Calculated properties

When the Al<sub>15</sub>Rh<sub>7</sub>Ti<sub>8</sub>(0 1 1) surface in Imm2, no. 44 is calculated with r²SCAN, the surface formation energy is 2.1 J/m2.

We ran r²SCAN on the CGeTi<sub>3</sub>(1 3 0) surface in Cmcm, no. 63 and found that its surface formation energy is 1.9 J/m2.

When the silver copper sulfide(0 1 0) surface in Pnma, no. 62 is calculated with r²SCAN (remark: perhaps lowered by a distortion), the surface formation energy is 0.3 J/m2.

When the Rb<sub>2</sub>Se<sub>4</sub>Te(1 0 0) surface in C2/m, no. 12 is calculated with r2SCAN+rVV10, the surface formation energy is 0.3 J/m2.

When the O<sub>12</sub>TeY<sub>6</sub>(21-31) surface in R-3, no. 148 is calculated with r²SCAN, the surface formation energy is 1.2 J/m2.

We ran r2SCAN+U+rVV10 on the (111) surface of MgMo2O4 in Fd-3m (remark: may be polar) and found that its surface formation energy is 2.0 J/m2.

We ran PBEsol on the Al<sub>3</sub>VZr<sub>2</sub>(01-12) surface in R-3m, no. 166 and found that its surface formation energy is 2.1 J/m2.

We ran r²SCAN on the Mg<sub>8</sub>PdPt<sub>2</sub>(1 1 0) surface in Immm, no. 71 and found that its surface formation energy is 1.0 J/m2.

When the CaCd<sub>3</sub>S<sub>4</sub>(2 2 1) surface in P-43m, no. 215 is calculated with r2SCAN+rVV10, the surface formation energy is 0.7 J/m2.

We ran r²SCAN on the Bi<sub>4</sub>Cs<sub>2</sub>Se<sub>7</sub>(3 1 -1) surface in P2<sub>1</sub>/m, no. 11 and found that its surface formation energy is 0.2 J/m2.

When the BaO<sub>6</sub>SnTe(0001) surface in P312, no. 149 is calculated with r²SCAN (remark: may be polar), the surface formation energy is 2.0 J/m2.

When the GeSb<sub>16</sub>Si<sub>7</sub>Zn<sub>8</sub>(2 1 2) surface in I-4, no. 82 is calculated with r²SCAN (remark: may be polar), the surface formation energy is 0.7 J/m2.